When SnPbSr6O2 (space group P4/mmm) (uniaxial strain ε = +2% along [100]) is calculated with LDA, the volume is 26.0 Å³ per atom. When VTi2HfS8 (space group P2/m) is calculated with r2SCAN, the volume is 19.4 Å³ per atom. When ordered Hf0.5Zr0.5Mo2 (space group F-43m) (P = 5 GPa) is calculated with MACE-MPA-0 (machine-learned potential), the volume is 17.6 Å³ per atom. When InV3Li2O8 (space group C2/m) is calculated with PBE+U, the volume is 11.6 Å³ per atom.